{"compound": "Ba2RuInO6", "space_group": "Fm-3m, #225", "system": "(111) plane strained biaxially by +0.5%", "method": "r2SCAN+D3(BJ)-ATM", "remark": "not the ground state", "net magnetization [μ_B/atom]": 0.30}
{"compound": "Na2MoF5", "space_group": "P4/mmm, #123", "method": "WC", "remark": "not the ground state", "net magnetization [μ_B/atom]": 0.38}
{"compound": "Zr3TiFe2Al6", "space_group": "R3m", "method": "r²SCAN", "remark": "doubtful", "net magnetization [μ_B/atom]": 0.25}
{"compound": "MnPd2In", "space_group": "Fm-3m, #225", "system": "(001) plane strained biaxially by -1.5%", "method": "GGA-PBEsol", "net magnetization [μ_B/atom]": 1.04}
{"compound": "CrGaV2O8", "space_group": "C2/m, #12", "method": "HLE17", "net magnetization [μ_B/atom]": 0.25}
{"compound": "FeNi3S4", "space_group": "P-43m, #215", "method": "optB88-vdW+SOC", "net magnetization [μ_B/atom]": 0.07}
{"compound": "CaMn2Sb2", "space_group": "P2_1/m, #11", "method": "MS0", "net magnetization [μ_B/atom]": 1.08}
{"compound": "MnOs2Al3", "space_group": "Cmmm, #65", "method": "HISS", "net magnetization [μ_B/atom]": 0.00}
{"compound": "NbMn4Mg", "space_group": "F-43m, #216", "method": "GGA-PBEsol", "net magnetization [μ_B/atom]": 0.25}
{"compound": "VCl3", "space_group": "R-3c, #167", "method": "PBEsol+SOC", "net magnetization [μ_B/atom]": 0.50}
{"compound": "Co4In3Ge", "space_group": "Pmmm, #47", "method": "GGA-PBEsol", "net magnetization [μ_B/atom]": 0.23}
{"compound": "Ca2CoPt3", "space_group": "C2/m", "method": "optB88-vdW", "net magnetization [μ_B/atom]": 0.00}